Q: What does DFT-HSE06 give for SnPt2Zn2O8 (P4_32_12)?
A: The calculated smallest direct band-gap energy E_g,dir is 3.08 eV.

Q: What does DFT-r2SCAN give for LaBN2 (P2_1)?
A: The calculated smallest direct band-gap energy E_g,dir is 2.27 eV.

Task: estimate the DFT-r2SCAN result for Nb2Hf4O13 (Ima2) (treated as non-magnetic).
Answer: calculated smallest direct band-gap energy E_g,dir 2.45 eV

Task: estimate the PBE0 result for pyrochlore Y2Hf2O7 (Fd-3m).
Answer: calculated smallest direct band-gap energy E_g,dir 5.54 eV, calculated band gap with SOC 5.46 eV, density ρ 7.53 g/cm^3 and E_hull (compound itself excluded from the hull) 38 meV/atom

Task: estimate the DFT-r2SCAN result for BaSr3In5Ga3Ge15 (R3).
Answer: calculated smallest direct band-gap energy E_g,dir 0.65 eV

Q: What does DFT-HSE06 give for In2Ga3O6N (R3m)?
A: The calculated smallest direct band-gap energy E_g,dir is 2.37 eV and the calculated band gap with SOC is 2.36 eV.

Task: estimate the DFT-HSE06 result for BaNd2MnSeS4 (I4/mcm) (remark: 4f levels left out).
Answer: calculated smallest direct band-gap energy E_g,dir 1.83 eV

Q: What does DFT-HSE06 give for CaCl2-type calcium bromide?
A: The calculated smallest direct band-gap energy E_g,dir is 5.83 eV and the density ρ is 3.28 g/cm^3.
When it is measured, the density is 3.353 g/cm³ (orthorhombic, 298 K).